DFT results

* orthorhombic NbAg (space group Cmmm): PBE formation energy from the elements 0.3 eV per atom